Simulation summary

When one triplet O2 molecule in amorphous Zr₂Al₂O₇ network is calculated with r2SCAN+rVV10 (remark: not checked against measurements; a learned potential made the glass; the search can miss sites where the gas takes an electron or reacts; for the intact gas, which may also react with the glass; may be too low, as a cell with no path isn't counted; in some cells the gas is partly an ion, which semilocal DFT favours, or some of the gas's spin passes to the glass, or a lower path may be missing), the activation energy for permeation, from the gas phase to the top of the easiest path through the glass (median of 3 cells) is 4.35 eV, the median ZPE-corrected permeation barrier over 3 cells, from the free gas to the highest point of the easiest path through the amorphous network is 4.40 eV, the median percolation barrier for diffusion through 3 glass cells, each measured from its deepest site is 3.45 eV and the E_top − E_site for diffusion, ZPE included (highest point of the easiest path through the glass above the lowest-energy site, 3-cell median) is 3.46 eV.

When one He atom in amorphous MgAl₂O₄ network (at one cell's bottleneck, in a ring of 2 Al, 2 Mg and 4 O atoms, centred 1.87 Å from the nearest atom of the undisturbed glass, closest contact He to Al 2.05 Å) is calculated with r2SCAN on r2SCAN+rVV10 geometries (remark: not checked against measurements; a learned potential made the glass), the permeation activation energy E_P (maximum along the most favorable pathway through the glass, measured from the free gas) is 1.29 eV and the activation energy for diffusion, from the most stable site to the top of the easiest path through the glass is 1.18 eV.

When one CO molecule in amorphous GeS₂ network (at one cell's bottleneck, centred 2.46 Å from the nearest atom of the undisturbed glass, closest contact O to S 3.00 Å) is calculated with r2SCAN on r2SCAN+rVV10 geometries (remark: not checked against measurements; a learned potential made the glass), the permeation activation energy E_P (maximum along the most favorable pathway through the glass, measured from the free gas) is 0.61 eV and the activation energy for diffusion, from the most stable site to the top of the easiest path through the glass is 0.52 eV.

When one Ar atom in amorphous Sc₂O₃ network (at one cell's bottleneck, in a ring of 4 Sc and 4 O atoms, centred 1.98 Å from the nearest atom of the undisturbed glass, closest contact Ar to O 2.38 Å) is calculated with rev-vdW-DF2 on r2SCAN+rVV10 geometries (remark: not checked against measurements; a learned potential made the glass; bonds of the glass change; a lower path may be missing), the permeation activation energy E_P (maximum along the most favorable pathway through the glass, measured from the free gas) is 5.25 eV and the activation energy for diffusion, from the most stable site to the top of the easiest path through the glass is 3.13 eV.